Computed values

crystal & case & theory & remark & result \\
\hline
amorphous In-Ga-Zn-O (In:Ga:Zn = 4:1:1) & In atom (bonded to 5 O at 2.08 to 2.17 Å) (the higher in coupling of 2 such), defect-free, quenched sample 2 & r²SCAN with semicore states & such values missed their lab check, which had only other elements; a learned potential made the glass & ¹¹⁵In quadrupole coupling C_Q (eQV_zz/h) 289 MHz \\
amorphous In-Ga-Zn-O (In:Ga:Zn = 1:1:2) & In atom (bonded to 5 O; to 6 O without the defect; 2.45 Å from the defect) at an O vacancy holding two H (charge +2; as one H on metal and a hydroxyl; the missing O was bonded to 2 In and 2 Zn; nearest metals Zn at 1.8 Å, In at 2.1 Å, In at 2.4 Å, Zn at 3.0 Å and Ga at 3.4 Å) & r2SCAN meta-GGA & such values missed their lab check, which had only other elements; a learned potential made the glass & ¹¹⁵In quadrupole coupling C_Q (eQV_zz/h) -240 MHz; asymmetry parameter of the nuclear quadrupole interaction 0.87 \\
amorphous InGaZnO4 (cooled at 270 K/ps) & In atom (bonded to 4 O; to 5 O without the defect; 2.53 Å from the defect) at an O vacancy (charge +2; the missing O was bonded to 2 In and 2 Zn; nearest metals Zn at 1.6 Å, Zn at 1.9 Å, In at 2.5 Å, In at 2.6 Å and Ga at 3.0 Å) & HSE06 on r²SCAN geometries & such values missed their lab check, which had only other elements; a learned potential made the glass; includes a lasting rearrangement of the glass & ¹¹⁵In quadrupole coupling C_Q (eQV_zz/h) 249 MHz \\
amorphous InGaO_x (In/Ga = 1/1) & In atom (bonded to 6 O at 2.06 to 2.39 Å), defect-free, quenched sample 2 & r2SCAN meta-GGA & such values missed their lab check, which had only other elements; a learned potential made the glass & ¹¹⁵In quadrupole coupling C_Q (eQV_zz/h) -233 MHz; asymmetry parameter of the nuclear quadrupole interaction 0.45 \\
amorphous InZnO_x (In/Zn = 1/3) & In atom (bonded to 5 O; 3.86 Å from the defect) at an O vacancy holding one H (charge -1; as H on metal; the missing O was bonded to 1 In and 3 Zn; nearest metals Zn at 1.5 Å, Zn at 1.8 Å, In at 2.0 Å, Zn at 2.5 Å and Zn at 3.1 Å) & LAK on r²SCAN geometries & such values missed their lab check, which had only other elements; a learned potential made the glass; it may ionize in a larger cell; metals trap two of the electrons, and in HSE06 such forms are almost never as stable as charge +1 & ¹¹⁵In quadrupole coupling C_Q (eQV_zz/h) 236 MHz \\
amorphous In-Ga-Zn-O (In:Ga:Zn = 3:1:1) & In atom (bonded to 6 O at 2.09 to 2.57 Å), defect-free, quenched sample 3 & r²SCAN with semicore states & such values missed their lab check, which had only other elements; a learned potential made the glass & ¹¹⁵In quadrupole coupling C_Q (eQV_zz/h) 108 MHz \\
amorphous In-Ga-Zn-O (In:Ga:Zn = 5:1:3) & In atom (bonded to 6 O; 3.86 Å from the defect) at an O vacancy holding one H (charge -1; as H on metal; the missing O was bonded to 2 In, 1 Ga and 1 Zn; nearest metals In at 1.8 Å, In at 1.9 Å, In at 2.7 Å, In at 3.3 Å and Ga at 3.6 Å) & HSE06 on r²SCAN geometries & such values missed their lab check, which had only other elements; a learned potential made the glass; it may ionize in a larger cell; metals trap two of the electrons, and in HSE06 such forms are almost never as stable as charge +1 & ¹¹⁵In quadrupole coupling C_Q (eQV_zz/h) 233 MHz \\
amorphous In-Ga-Zn-O (In:Ga:Zn = 2:1:1) & In atom (bonded to 6 O; 3.55 Å from the defect) at an O vacancy (charge +2; the missing O was bonded to 1 In and 2 Ga; nearest metals Ga at 2.3 Å, In at 2.5 Å, Ga at 2.6 Å, In at 3.1 Å and In at 3.6 Å) & r2SCAN meta-GGA & such values missed their lab check, which had only other elements; a learned potential made the glass & ¹¹⁵In quadrupole coupling C_Q (eQV_zz/h) -225 MHz; asymmetry parameter of the nuclear quadrupole interaction 0.59 \\